Calculated properties

GLLB-SC gives trigonal SnPt2S6 [P-31m] a harmonic average of the effective mass of holes over crystal directions of 0.776 m₀.
DFT (r2SCAN) predicts that orthorhombic ordered Sn0.75Si0.25O2 [Immm] has a harmonic average of the effective mass of holes over crystal directions of 1.410 m₀.
DFT (r2SCAN) predicts that AgGaSeS [I212121] (-2% biaxial strain in the (001) plane) has a harmonic average of the effective mass of holes over crystal directions of 0.414 m₀, an E_strained − E_unstrained of 3.570 meV per atom and a mean in-plane stress σ∥ (positive = tensile) of -1.211 GPa.
PBEsol+U gives monoclinic HfZrGe2O8 [P2] (constrained to the HfZrTi2O8 lattice) (remark: doubtful) a harmonic average of the effective mass of holes over crystal directions of 2.977 m₀.
PBE+D3 predicts that trigonal Al3P2As [P3m1] has a harmonic average of the effective mass of holes over crystal directions of 0.313 m₀, an isotropic shear modulus μ (Hill approximation) of 45.96 GPa, a VRH-averaged elastic modulus E of 115.5 GPa, a c11 of 149.1 GPa and a c12 of 48.62 GPa.
DFT (PBEsol) predicts that vacancy-ordered double perovskite Rb2SnCl6 (remark: doubtful) has a harmonic average of the effective mass of holes over crystal directions of 1.460 m₀.
RPBE+U predicts that orthorhombic TiSi2O6 [C222] ((100) biaxial strain, ε = -0.75%) has a harmonic average of the effective mass of holes over crystal directions of 2.215 m₀.
RPBE predicts that trigonal TiSiC2 [P3m1] (under biaxial strain of +2.4% in the (0001) plane, other dimensions fixed) has a harmonic average of the effective mass of holes over crystal directions of 0.457 m₀, an E_strained − E_unstrained of 16.27 meV per atom and a mean in-plane stress σ∥ (positive = tensile) of 9.283 GPa.
RPBE gives rhombohedral perovskite BiAlO3 ((0001) biaxial strain, ε = -2%) a harmonic average of the effective mass of holes over crystal directions of 1.742 m₀.
PBE+D3(BJ) gives orthorhombic CdSn2ZnO4 [Pmm2] (remark: doubtful) a harmonic average of the effective mass of holes over crystal directions of 1.485 m₀.
WC gives Y2O3 [R-3c] (remark: doubtful) a harmonic average of the effective mass of holes over crystal directions of 2.198 m₀.
DFT (PBEsol) gives HfZr3O8 [I-42m] (-1.5% biaxial strain in the (110) plane) (remark: doubtful) a harmonic average of the effective mass of holes over crystal directions of 1.516 m₀.